Q: What does the study of adsorption in HSE06 (starting from r2SCAN's structures) give for the (0 0 1) tetragonal SrWO₄ surface?
A: The HSE06 adsorption energy of CO is -0.21 eV, the HSE06 adsorption energy of H₂O is -0.68 eV and the HSE06 adsorption energy difference (CO minus H₂O) is 0.47 eV.

Q: What does r2SCAN give for tetragonal Ti₄Ga₂AlGe₅ in I4̄m2?
A: The cell volume per atom is 15.9 Å3/atom.

Q: What does r2SCAN give for KCaP in P4/nmm?
A: The modulus of rigidity is 12 GPa and the Young's modulus E is 32 GPa.

Q: What does r2SCAN give for a neutral N vacancy in Ti7NbN8 in Fm-3m (N-rich)?
A: The E_f is 2.73 eV.

Task: estimate the r2SCAN result for the (0 1 0) orthorhombic Hf₃CN₂ surface in Immm (remark: on (010), with the saddle 0.05 eV below the gas).
Answer: dissociative adsorption barrier of gas-phase NH₃ (r2SCAN) 0.00 eV

Q: What does r2SCAN+U+rVV10 give for rhombohedral TiGeO₃ in R3̄?
A: The B0 is 49 GPa.

Task: estimate the HSE06+D3 result for tetragonal RuIn₃ in P4₂/mnm.
Answer: computed band gap Eg 0.45 eV

Q: What does r2SCAN give for the (101̄1) hexagonal CaRh₃B₂ surface in P6/mmm?
A: The surface energy σ is 1.85 J/m2.

Q: What does r2SCAN+rVV10 give for hexagonal SrIn₃ in P6₃/mmc?
A: The density is 6.38 g/cc, the E_compound − E_competing phases is 52 meV/atom, the cohesive energy of the solid is 2.91 eV atom⁻¹ and the N(EF) is 0.55 per eV per atom.

Q: What does r2SCAN give for tetragonal MnNi₁₂Sb₃ in P4/mmm (remark: the magnetic order is undecided)?
A: The net magnetic moment μ is 0.41 Bohr magnetons per atom.

Task: estimate the r2SCAN+rVV10 result for AlGeTe3 in R-3.
Answer: net magnetic moment μ 0.00 Bohr magnetons per atom

Task: estimate the RPA, on RPBE's structures result for the (1 2 1) tetragonal Ag₄In surface in I4/m (remark: relaxed again to a volume 8% larger than its try's).
Answer: CO adsorption energy E_ads calculated within the random-phase approximation (RPA) 0.06 eV

Task: estimate the a learned potential, quasi-harmonic to first order, on a structure that the potential relaxed and DFT didn't result for monoclinic Ti₅N₂ in C2/c.
Answer: orientationally averaged coefficient of linear thermal expansion α at 300 K from a machine-learned interatomic potential 5.5 10⁻⁶/K, mean αL (ML potential, 300–1000 K) 6.6 10⁻⁶/K, average Grüneisen parameter at 300 K from a machine-learning potential 1.16 and αV KT (300 K, ML potential) 2.90 MPa/K

Task: estimate the r2SCAN result for the (010) surface of NaYI4 in P2/c.
Answer: surface energy σ 0.11 J/m2

Q: What does r2SCAN give for the (001) surface of Ti3ZnO in Cmcm?
A: The surface energy σ is 2.03 J/m2.

Task: estimate the r2SCAN+rVV10 result for Li2SnSe3 in Cc.
Answer: computed direct band gap 1.69 eV